Calculated properties

compound, space group, theory, volume [Å^3/atom]
tetragonal In₂GaAl₃P₆, P4̄m2, GGA-PBEsol, 21.9